DFT results

formula & space group & theory & electronic density of states near the Fermi level (within about 0.2 eV) [states/eV per atom] \\
\hline
Ni6InSb & P-6m2 & r2SCAN & 0.659 \\